DFT results

[DD-PBE0 on HSE06 geometries] AlN (aluminium nitride), defect pair of a Be-for-Al substitution and a Sc-for-Al substitution, charge +1, spin 1, about C1 symmetry, nucleus: N with 1 Be at 1.71 Å, 2 Al at 1.94 to 1.97 Å and 1 Sc at 2.14 Å, 3.23 Å from the atom with the most spin: ¹⁴N isotropic hyperfine coupling constant = 12.3 MHz, axial part b of the ¹⁴N hyperfine interaction (A∥ = a_iso + 2b) = 15.7 MHz, e²Qq/h (¹⁴N) = 4.78 MHz, spin density integrated over the atom's Voronoi cell = 0.683 electrons